At the r2SCAN+rVV10 with HSE06 band edges level, the RbLaO<sub>2</sub> (10-14) (R-3m)/Li<sub>2</sub>S (110) (Fm-3m) heterojunction shows a valence offset (film less substrate) of -0.92 eV and a conduction offset (film less substrate) of -0.50 eV.

At the r2SCAN+rVV10 level, Fm-3m NbN(100) on F-43m TiPtSn(100) (remark: this method failed a lab check: work of separation) shows a work of separation of 1.86 J/m².

At the r²SCAN level, amorphous HfSiO<sub>4</sub> with a crystalline Ir<sub>3</sub>Mo overlayer, with 7 O/nm² at the interface (remark: a learned potential made the glass; this method failed its lab check) shows an effective work function of 5.810 eV.

At the r2SCAN+rVV10 level, GeS/WSi<sub>2</sub>N<sub>4</sub> bilayer shows a binding energy of 19.33 meV/Å², a spacing of 3.358 Å and an interface dipole of 0.182 eV.

According to r2SCAN with HSE06 band edges, the AlGaN<sub>2</sub> (10-10)–YB<sub>12</sub> interface (remark: this method failed its lab check) has an electron barrier of 1.66 eV and a hole barrier of 2.52 eV.

At the HSE06 + SOC level, the junction between Hg<sub>0.5</sub>Mg<sub>0.5</sub>S and GaP<sub>0.625</sub>Sb<sub>0.375</sub>, coherently strained to (110)-oriented GaAs shows a hole barrier from the first layer into the second of -1.581 eV and a computed first layer's gap of 2.008 eV.

At the r²SCAN level, the ZnSe (001)–Lu interface shows an interface energy of -2.99 J/m².

According to r2SCAN+rVV10, TlBr (110) (Pm-3m) on top of SnO<sub>2</sub> (110) (P4<sub>2</sub>/mnm) has a work of separation of 0.83 J/m², a shortest distance across of 2.37 Å and an interface dipole of -1.58 eV.

At the a dielectric-dependent hybrid + SOC level, the junction between LaScO<sub>3</sub> and PbSnO<sub>3</sub>, coherently strained to (001)-oriented PbSnO<sub>3</sub> shows a hole barrier from the first layer into the second of -0.671 eV, a computed first layer's gap of 6.150 eV and a computed second layer's gap of 3.003 eV.

At the r2SCAN+rVV10 level, a film of Al (001) on PtSi (011) (MnP structure) (remark: this method failed its lab check) shows a work of separation of 2.02 J/m², a work of adhesion (at most twice the metal's surface energy) of 2.02 J/m² and a contact angle of 46 degrees.

At the r2SCAN+rVV10 level, Na (110) (Im-3m) on top of Pm (0001) (P6<sub>3</sub>/mmc) shows a work of separation of 0.99 J/m², a shortest distance across of 3.49 Å and a contact potential of -0.47 eV.

According to r2SCAN+rVV10, a film of Cr (110) on BeO (10−10) (wurtzite structure) has a spacing of 2.03 Å.

At the r2SCAN+rVV10 level, Fm-3m DyH2(111) on P63/mmc MoTe2(0001) (remark: this method failed a lab check: work of separation) shows a work of separation of 0.72 J/m².

According to r2SCAN+rVV10, a film of Bi (0001) on BaO-terminated BaSnO<sub>3</sub> (001) (cubic perovskite structure) has a spacing of 2.73 Å.

At the r2SCAN+rVV10 with HSE06 band edges level, NiS (02-21) (R3m) deposited on Ge (110) (Fd-3m) (remark: this method failed a lab check: a barrier's change between two metals on one substrate) shows an electron barrier of 0.74 eV and a hole barrier of -0.07 eV.

At the HSE level, substitutional W on the Ti site at the Ti<sub>5</sub>Si<sub>3</sub>(0001)/Si(111) interface (1.95 x 10^14 cm^-2) (remark: the contact is strongly strained; an idealized interface; the same calculation in r2SCAN failed its lab check) shows a segregation energy (from the interior of Ti5Si3) of 0.13 eV.